orthorhombic WIr₂Co (Amm2) by GGA-PBEsol (remark: without LO-TO splitting) -> highest zone-center phonon frequency 237 cm-1
orthorhombic lead carbonate (Pmmn), keeping the BaCO₃ lattice by r²SCAN (remark: doubtful) -> mean electron effective mass 1.03 m_e
rhombohedral ScCo₂Ga₄ (R-3m) by optPBE-vdW -> density of states within about 0.2 eV of the Fermi level 0.626 states/eV per atom
orthorhombic Cd₂SeTe (Pmmn) by rev-vdW-DF2 -> volume 25.8 Å³/atom
LaF3 (P63/mmc), +2% uniaxial strain along [0001] by GGA-PBEsol -> onset of strong absorption (10 per μm) 6.530 eV, reflectance at 589 nm 7.491 %, refractive index at 589 nm 1.754, extinction coefficient at 589 nm 0.000, refractive index at 193 nm 2.261, extinction coefficient at 193 nm 0.042; vs observed: unstrained LaF3 (tysonite, P-3c1): refractive index = 1.6 (single crystal)
cubic cesium manganese chloride (Pm-3m), biaxially strained by +3% in the (001) plane, cell otherwise fixed by LDA -> largest spin moment on one atom 4.469 μB
InAl3P4 (Amm2), on the lattice of GaAl3P4 by HSE -> computed band gap 1.93 eV
trigonal Hf₃TiC₂Se₂ (P-3m1) by SCAN+rVV10 (remark: doubtful: it includes the strain energy of another functional's geometry) -> formation energy -1.29 eV/atom
cubic Hf3N4 (I-43d), +3% biaxial strain in the (110) plane by GW (G₀W₀@PBEsol) -> computed band gap 1.64 eV; vs observed: unstrained Hf3N4 (cubic (c-Hf3N4), I-43d): band gap = 1.8 eV
rhombohedral Tl₄SnSe₈ (R3m) by GGA-PBEsol -> formation energy -0.13 eV/atom
PbFCl-type ErOCl by LDA -> largest spin moment on one atom 2.796 μB
monoclinic Pt₁₀FeNi (P2/m) by PET-OMat-S (machine-learned potential) (remark: not the ground state) -> volume 15.2 Å³/atom